DFT results

VCrB<sub>2</sub> (Amm2), external pressure of 10 GPa / HSE12s / calculated band-gap energy 0.00 eV